C in Fd3̄m, substitutional Ir, net magnetization 0 μB (q = +1), 1 μB (q = 0) by HISS (remark: this method missed its lab check) => (+/0) thermodynamic transition level above the valence band edge 3.46 eV, (+/0) thermodynamic transition level below the conduction band edge 2.56 eV
4H-CSi in P6₃mc, Cl–As complex (Cl_C–As_Si), on the hexagonal site of Si and the quasi-cubic site of C, magnetic moment 0 μB at charge +2 and 1 μB at charge +1, metastable configuration at charge +1 by HISS (remark: this method missed its lab check) => (2+/+) thermodynamic transition level above the valence band edge 2.76 eV, (2+/+) thermodynamic transition level below the conduction band edge 0.92 eV
rutile O₂Ti in P4₂/mnm, Ga at the Ti position, net magnetization 2 μB (q = +1), 1 μB (q = 0) by DD-r²SCAN (remark: depends on the cell's size; the host itself traps this carrier about as well) => (+/0) thermodynamic transition level above the valence band edge 0.36 eV, (+/0) thermodynamic transition level below the conduction band edge 3.11 eV
Ge₄S₃Se in P1̄, Ga at the Ge position, atomically ordered alloy, substitution at the 2i Wyckoff site, 3 neighbouring S atoms, average site–S distance 2.44 Å by DD-RSH-CAM (remark: a charge may not be stable; this method missed its lab check) => (+/0) thermodynamic transition level above the valence band edge 0.37 eV, (+/0) thermodynamic transition level below the conduction band edge 1.20 eV, (0/−) thermodynamic transition level above the valence band edge 0.57 eV, (0/−) thermodynamic transition level below the conduction band edge 1.00 eV